orthorhombic InNi2 [Cmcm, No. 63], +3% uniaxial strain along [100], other dimensions held / r2SCAN meta-GGA / density of states within about 0.2 eV of the Fermi level 0.716 states/eV per atom / energy relative to the unstrained cell 6.017 meV/atom / uniaxial stress, positive in tension 4.930 GPa